Calculated properties

With SCAN+rVV10, we obtain for NaGeAs (space group P3m1) an electron band mass of 0.23 m₀.